Calculated properties

Q: What does r2SCAN shifted to the HSE06 gap give for orthorhombic O5RuSr2Zn in #36?
A: The refractive index n_a at 589 nm is 2.39, the refractive index along the b axis at 589 nm is 2.29 and the real part of the refractive index for E ∥ c at 589 nm is 2.08.